First-principles data

r²SCAN run on Nd2Fe2O3Se2 (space group I4/mmm) finished: shear elastic modulus = 46.8 GPa, modulus of elasticity = 120 GPa, Poisson ratio = 0.28, density = 6.65 g/cm^3, bulk modulus = 82.5 GPa, universal elastic anisotropy index = 0.63
r2SCAN+U+rVV10 run on Cu3(TeO3)2Cl2 (space group C2/m) finished: zz component of the Te electric-field-gradient tensor in its principal axis system = -46.4 ×10²¹ V/m², EFG asymmetry (Te) = 0.33, zz component of the Cl electric-field-gradient tensor in its principal axis system = 8.39 ×10²¹ V/m², EFG asymmetry (Cl) = 0.77, size of the Cl NMR quadrupolar coupling C_Q = 16.6 MHz, highest pure quadrupole resonance frequency of chlorine = 9.07 MHz
r²SCAN run on Y3GaS2 (space group Immm) finished: zz component of the Ga electric-field-gradient tensor in its principal axis system = 7.64 ×10²¹ V/m², EFG asymmetry (Ga) = 0.44, size of the Ga NMR quadrupolar coupling C_Q = 31.6 MHz, highest pure quadrupole resonance frequency of gallium = 16.3 MHz, zz component of the S electric-field-gradient tensor in its principal axis system = -0.20 ×10²¹ V/m², EFG asymmetry (S) = 0.34
r²SCAN run on K2Li2PbO4 (space group C2/m) finished: m_e* along b = 0.45 m_0, m_e* along a = 0.48 m_0, effective mass of electrons along the ab-plane normal = 0.64 m_0